| compound | case | functional | remark | binding energy of occupied level 31 (counted from the highest, with levels of like energy grouped) [eV] | binding energy of occupied level 32 (counted from the highest, with levels of like energy grouped) [eV] | binding energy of occupied level 33 (counted from the highest, with levels of like energy grouped) [eV] | binding energy of occupied level 34 (counted from the highest, with levels of like energy grouped) [eV] | binding energy of occupied level 35 (counted from the highest, with levels of like energy grouped) [eV] | binding energy of occupied level 36 (counted from the highest, with levels of like energy grouped) [eV] |
|---|---|---|---|---|---|---|---|---|---|
| gaseous NiH(acac) | name: (acetylacetonato)hydridonickel | G0W0@ωB97X-D3(BJ)//ωB97X-D3(BJ) | not checked against measurements | 16.8 | 17.1 | 18.1 | 19.6 | 22.9 | 24.2 |
| gaseous Cu(MeCp)2 | name: bis(methylcyclopentadienyl)copper | G0W0@ωB97X-D3(BJ)//ωB97X-D3(BJ) | not checked against measurements | 17.3 | 17.8 | 21.0 | 22.1 | 23.6 | 26.5 |